DFT results

BaCdPH (P63mc), on the lattice of BaCaPH | DFT-LDA | calculated minimum direct band gap: 0.323 eV
K₂GaH₅ (P4/mmm), on the lattice of K2AlH5 | HSE | calculated minimum direct band gap: 2.572 eV
Sr₅AsP₇ (Cm) | r²SCAN+D4 | calculated minimum direct band gap: 1.464 eV
HfSnO₄ (C2/m) | rev-vdW-DF2 | calculated minimum direct band gap: 3.017 eV
LiCdInSe₃ (Cm), +1.2% biaxial strain in the (001) plane | DFT-LDA | calculated minimum direct band gap: 1.004 eV
BeZn₃SeTe₃ (Pmm2) | HSE | calculated minimum direct band gap: 2.271 eV
Ca₂Al₂Se₅ (P3̄m1) | HISS | calculated minimum direct band gap: 2.180 eV
Al₇N₂P₄As (R3m) | HISS | calculated minimum direct band gap: 0.889 eV
SnBi₄O₇ (P3̄m1) | HSE (remark: doubtful) | calculated minimum direct band gap: 1.072 eV
lithium hexafluorotantalate (C2/m), on the lattice of LiVF6 | TASK | calculated minimum direct band gap: 7.878 eV
RbC₂N₂Br (C2/m) | evGW@r²SCAN | calculated minimum direct band gap: 9.394 eV
CsRbHCl (R3m), +1.6% biaxial strain in the (0001) plane, other dimensions held | LC-ωPBE | calculated minimum direct band gap: 9.660 eV | E_strain: 1.396 meV per atom | mean in-plane stress σ_∥ (positive = tensile): 0.386 GPa
Au₂GeSSe₂ (Cmc2₁) | r²SCAN-L | calculated minimum direct band gap: 1.185 eV
CdSiF₆ (Fm3̄m), at 16 GPa | DFT-LDA | calculated minimum direct band gap: 6.091 eV
ScAlPAs (R3m), -1% biaxial strain in the (11-20) plane | r²SCAN+D3(BJ)-ATM | calculated minimum direct band gap: 1.765 eV
SrSbBiO₆ (P312), +1.5% uniaxial strain along [11-20] | r²SCAN0 | calculated minimum direct band gap: 4.344 eV